Simulation summary

the aqueous equilibrium [WO2(HPO4)(OH)(H2O)2]⁻ + H3PO4 ⇌ [WO2(H2PO4)2(OH)(H2O)]⁻ + H2O, ligand, in any protonation state: phosphate
functional: LC-ωPBE-D3(BJ)/SMD//B3LYP-D4 with no outer waters
remark: not checked against measurements, and ωB97M-V/SMD's mean absolute error on binding constants is 9.3 log units
log10 of the equilibrium constant at 25 °C: 7.8

reaction [Pt(OH)₄(H₂O)₂] + C₅H₈O₂ ⇌ [Pt(C₅H₇O₂)(OH)₃(H₂O)₂] + H₂O in aqueous solution, ligand, in any protonation state: acetylacetonate
functional: ωB97M-V/SMD//B3LYP-D4 with no outer waters
remark: not checked against measurements, and ωB97M-V/SMD's mean absolute error on binding constants is 9.3 log units
log10 of the equilibrium constant at 25 °C: 8.4
standard Gibbs energy of reaction at 25 °C: -48.1 kJ/mol

reaction [Zr(C₂H₅NO₂)(OH)₂(H₂O)₄]²⁺ + C₂H₅NO₂ ⇌ [Zr(C₂H₄NO₂)(C₂H₅NO₂)(OH)(H₂O)₃]²⁺ + 2 H₂O in aqueous solution, ligand, in any protonation state: glycinate
functional: PBE0-D3(BJ)/SMD//B3LYP-D4 with 12 explicit outer waters
remark: not checked against measurements, and ωB97M-V/SMD's mean absolute error on binding constants is 2.5 log units
log10 of the equilibrium constant at 25 °C: 6.6

binding of neutral C₆H₈O₇ to [WO(OH)₃(H₂O)₂] in water yielding [WO(C₆H₆O₇)(OH)(H₂O)] and 3 H₂O, ligand, in any protonation state: citrate
functional: ωB97M-V/SMD//B3LYP-D4 with 12 explicit outer waters
remark: not checked against measurements, and ωB97M-V/SMD's mean absolute error on binding constants is 2.5 log units
log10 of the equilibrium constant at 25 °C: 2.4
standard Gibbs energy of reaction at 25 °C: -13.8 kJ/mol

[Zr(H₂PO₄)(OH)(H₂O)₆]²⁺ + H₃PO₄ ⇌ [Zr(H₂PO₄)₂(H₂O)₆]²⁺ + H₂O in water, ligand, in any protonation state: phosphate
functional: ωB97M-V/SMD//B3LYP-D4 with 12 explicit outer waters
remark: not checked against measurements, and ωB97M-V/SMD's mean absolute error on binding constants is 2.5 log units
log10 of the equilibrium constant at 25 °C: 3.3
standard Gibbs energy of reaction at 25 °C: -18.8 kJ/mol

[Zr(H₃SiO₄)(OH)(H₂O)₆]²⁺ + H₄SiO₄ ⇌ [Zr(H₃SiO₄)₂(H₂O)₆]²⁺ + H₂O in water, ligand, in any protonation state: silicate
functional: LC-ωPBE-D3(BJ)/SMD//B3LYP-D4 with no outer waters
remark: not checked against measurements, and ωB97M-V/SMD's mean absolute error on binding constants is 9.3 log units
log10 of the equilibrium constant at 25 °C: 3.8

binding of neutral C₆H₆O₃ to [Zr(OH)₄(H₂O)₂] in water yielding [Zr(C₆H₅O₃)(OH)₃(H₂O)] and 2 H₂O, ligand, in any protonation state: maltolate
functional: DLPNO-CCSD(T)/CBS//B3LYP-D4 plus ωB97M-V/SMD solvation with no outer waters
remark: not checked against measurements, and ωB97M-V/SMD's mean absolute error on binding constants is 9.3 log units
log10 of the equilibrium constant at 25 °C: 9.0

binding of C₄H₆O₅ to aqueous [Ge(OH)₅]⁻, giving [Ge(C₄H₄O₅)(OH)₃]⁻ with release of 2 H₂O, ligand, in any protonation state: L-malate
functional: ωB97M-V/SMD//B3LYP-D4 with 12 explicit outer waters plus a DLPNO-CCSD(T) correction found without them
remark: not checked against measurements, and ωB97M-V/SMD's mean absolute error on binding constants is 2.5 log units
log10 of the equilibrium constant at 25 °C: 8.4

the aqueous equilibrium [Ge(OH)5]⁻ + C2H5NO2 ⇌ [Ge(C2H3NO2)(OH)3]⁻ + 2 H2O, ligand, in any protonation state: acetohydroxamate
functional: ωB97M-V/C-PCM//B3LYP-D4 with no outer waters
remark: not checked against measurements, and ωB97M-V/SMD's mean absolute error on binding constants is 9.3 log units
log10 of the equilibrium constant at 25 °C: 6.8

the aqueous equilibrium [Sb(C2H3O2)(OH)2(H2O)] + C2H4O2 ⇌ [Sb(C2H3O2)2(OH)(H2O)] + H2O, ligand, in any protonation state: acetate
functional: ωB97M-V/SMD//B3LYP-D4 with no outer waters
remark: not checked against measurements, and ωB97M-V/SMD's mean absolute error on binding constants is 9.3 log units
log10 of the equilibrium constant at 25 °C: -2.0
standard Gibbs energy of reaction at 25 °C: 11.1 kJ/mol

reaction [TeO(OH)₂(H₂O)] + C₂H₂O₄ ⇌ [Te(C₂HO₄)(OH)₃] + H₂O in aqueous solution, ligand, in any protonation state: oxalate
functional: ωB97M-V/C-PCM//B3LYP-D4 with no outer waters
remark: not checked against measurements, and ωB97M-V/SMD's mean absolute error on binding constants is 9.3 log units
log10 of the equilibrium constant at 25 °C: 4.8

VO₂(H₃PO₄)(H₂O)₃+ + H₃PO₄ = VO(H₂PO₄)(H₃PO₄)(OH)(H₂O)₂+ + H₂O (aqueous), ligand, in any protonation state: phosphate
functional: ωB97M-V/SMD//B3LYP-D4 with no outer waters
remark: not checked against measurements, and ωB97M-V/SMD's mean absolute error on binding constants is 9.3 log units
log10 of the equilibrium constant at 25 °C: 3.9
standard Gibbs energy of reaction at 25 °C: -22.0 kJ/mol

binding of C₆H₈O₇ to aqueous [Sb(OH)₄]⁻, giving [Sb(C₆H₄O₇)(H₂O)₂]⁻ with release of 2 H₂O, ligand, in any protonation state: citrate
functional: PBE0-D3(BJ)/SMD//B3LYP-D4 with no outer waters
remark: not checked against measurements, and ωB97M-V/SMD's mean absolute error on binding constants is 9.3 log units
log10 of the equilibrium constant at 25 °C: 15.4

binding of neutral C₇H₆O₃ to [TaO(OH)₃(H₂O)₂] in water yielding [Ta(C₇H₄O₃)(OH)₃(H₂O)] and 2 H₂O, ligand, in any protonation state: salicylate
functional: ωB97M-V/SMD//B3LYP-D4 with 12 explicit outer waters plus a DLPNO-CCSD(T) correction found without them
remark: not checked against measurements, and ωB97M-V/SMD's mean absolute error on binding constants is 2.5 log units
log10 of the equilibrium constant at 25 °C: 4.2

the aqueous equilibrium [Hf(OH)4(H2O)2] + C6H9N3O2 ⇌ [Hf(C6H8N3O2)(OH)3(H2O)] + 2 H2O, ligand, in any protonation state: L-histidinate
functional: PBE0-D3(BJ)/SMD//B3LYP-D4 with no outer waters
remark: not checked against measurements, and ωB97M-V/SMD's mean absolute error on binding constants is 9.3 log units
log10 of the equilibrium constant at 25 °C: 6.7

the aqueous equilibrium [NbO(C2O4)(OH)(H2O)2] + C2H2O4 ⇌ [NbO(C2HO4)(C2O4)(H2O)2] + H2O, ligand, in any protonation state: oxalate
functional: DLPNO-CCSD(T)/CBS//B3LYP-D4 plus ωB97M-V/SMD solvation with no outer waters
remark: not checked against measurements, and ωB97M-V/SMD's mean absolute error on binding constants is 9.3 log units
log10 of the equilibrium constant at 25 °C: 0.9

binding of C₂H₅NO₂ to aqueous [TeO(C₂H₄NO₂)(OH)₄]⁻, giving [TeO₂(C₂H₄NO₂)₂(OH)]⁻ with release of 2 H₂O, ligand, in any protonation state: glycinate
functional: r2SCAN-D4/SMD//B3LYP-D4 with no outer waters
remark: not checked against measurements, and ωB97M-V/SMD's mean absolute error on binding constants is 9.3 log units
log10 of the equilibrium constant at 25 °C: -6.8

reaction [Hf(OH)₄(H₂O)₂] + C₈H₆O₄ ⇌ [Hf(C₈H₄O₄)(OH)₂(H₂O)₃] + H₂O in aqueous solution, ligand, in any protonation state: phthalate
functional: PBE0-D3(BJ)/SMD//B3LYP-D4 with 12 explicit outer waters
remark: not checked against measurements, and ωB97M-V/SMD's mean absolute error on binding constants is 2.5 log units
log10 of the equilibrium constant at 25 °C: 4.8

reaction [Hf(OH)₄(H₂O)₂] + C₇H₆O₃ ⇌ [Hf(C₇H₄O₃)(OH)₂(H₂O)₃] + H₂O in aqueous solution, ligand, in any protonation state: salicylate
functional: r2SCAN-D4/SMD//B3LYP-D4 with no outer waters
remark: not checked against measurements, and ωB97M-V/SMD's mean absolute error on binding constants is 9.3 log units
log10 of the equilibrium constant at 25 °C: 4.3

binding of H₃PO₄ to aqueous [Ta(HPO₄)(OH)₄(H₂O)]⁻, giving [Ta(HPO₄)(H₂PO₄)(OH)₃]⁻ with release of 2 H₂O, ligand, in any protonation state: phosphate
functional: ωB97M-V/SMD//B3LYP-D4 with 12 explicit outer waters
remark: not checked against measurements, and ωB97M-V/SMD's mean absolute error on binding constants is 2.5 log units
log10 of the equilibrium constant at 25 °C: 4.7
standard Gibbs energy of reaction at 25 °C: -26.9 kJ/mol

the aqueous equilibrium [B(H3SiO4)(OH)2] + H4SiO4 ⇌ [B(H3SiO4)2(OH)] + H2O, ligand, in any protonation state: silicate
functional: r2SCAN-D4/SMD//B3LYP-D4 with 12 explicit outer waters
remark: not checked against measurements, and ωB97M-V/SMD's mean absolute error on binding constants is 2.5 log units
log10 of the equilibrium constant at 25 °C: -2.9

ligand exchange [Ge(OH)₆]²⁻ + C₂H₆O₂ → [Ge(C₂H₄O₂)(OH)₄]²⁻ + 2 H₂O in water, ligand, in any protonation state: ethylene glycol
functional: r2SCAN-D4/SMD//B3LYP-D4 with no outer waters
remark: not checked against measurements, and ωB97M-V/SMD's mean absolute error on binding constants is 9.3 log units
log10 of the equilibrium constant at 25 °C: 3.8

binding of C₃H₄O₄ to [ReO₃(OH)(H₂O)] in water to give [ReO₃(C₃H₃O₄)(H₂O)₂], ligand, in any protonation state: malonate
functional: PBE0-D3(BJ)/SMD//B3LYP-D4 with no outer waters
remark: not checked against measurements, and ωB97M-V/SMD's mean absolute error on binding constants is 9.3 log units
log10 of the equilibrium constant at 25 °C: -3.5

ligand exchange [Ge(OH)₆]²⁻ + C₃H₆O₃ → [Ge(C₃H₄O₃)(OH)₄]²⁻ + 2 H₂O in water, ligand, in any protonation state: L-lactate
functional: LC-ωPBE-D3(BJ)/SMD//B3LYP-D4 with no outer waters
remark: not checked against measurements, and ωB97M-V/SMD's mean absolute error on binding constants is 9.3 log units
log10 of the equilibrium constant at 25 °C: 15.4